{"compound": "Y2ScInAlN5", "space_group": "Imm2", "method": "SevenNet-l3i5 (machine-learned potential)", "remark": "doubtful: the cell and its end members may not have kept one structure", "mixing enthalpy with respect to Imm2 Sc3InAlN5 and Imm2 Y3InAlN5 [meV atom⁻¹]": 8.21}